Simulation summary

We ran CHGNet 0.3.0 (machine-learned potential) on hexagonal close-packed elemental ruthenium (-1% biaxial strain in the (0001) plane) and found that its energy relative to the unstrained cell is 2.689 meV/atom and its mean in-plane stress, positive in tension is -3.195 GPa. We ran PET-OMat-S (machine-learned potential) on zinc-blende ZnS in F-43m (+1.5% biaxial strain in the (110) plane, other dimensions held) and found that its energy relative to the unstrained cell is 4.591 meV/atom and its mean in-plane stress, positive in tension is 2.340 GPa. We ran GGA-PBEsol on CsSnI₂Br perovskite in P4/mmm (+1.5% uniaxial strain along [100], other dimensions held) and found that its energy relative to the unstrained cell is 1.261 meV/atom and its uniaxial stress, positive in tension is 0.641 GPa. We ran WC on Pb3 S2 Se1 in P-3m1 (-3% biaxial strain in the (0001) plane) and found that its energy relative to the unstrained cell is 12.51 meV/atom and its mean in-plane stress, positive in tension is -2.517 GPa. When Na6Cl5I in Cmmm (+1.5% biaxial strain in the (001) plane) is calculated with PET-MAD-S 1.6 (machine-learned potential), the energy relative to the unstrained cell is 1.913 meV/atom and the mean in-plane stress, positive in tension is 0.805 GPa. When ZrTiSi4 in Amm2 (-0.5% biaxial strain in the (001) plane) is calculated with PET-MAD-S 1.6 (machine-learned potential), the energy relative to the unstrained cell is 0.714 meV/atom and the mean in-plane stress, positive in tension is -1.500 GPa. When ordered Ge₀.₉Si₀.₁ in R3m (+2.25% shear strain between [1-100] and [0001]) is calculated with PET-OMat-S (machine-learned potential), the energy relative to the unstrained cell is 1.566 meV/atom and the shear stress is 0.891 GPa. We ran PET-OMAD-S (machine-learned potential) on As2 S6 Sn1 Tl2 in P-3 (-1.2% biaxial strain in the (0001) plane) and found that its energy relative to the unstrained cell is 2.088 meV/atom and its mean in-plane stress, positive in tension is -1.109 GPa.